Computed values

| compound | space group | theory | net magnetic moment [μB per atom] |
|---|---|---|---|
| N3NbSc2 | I4/mmm, tetragonal | r2SCAN | 0.00 |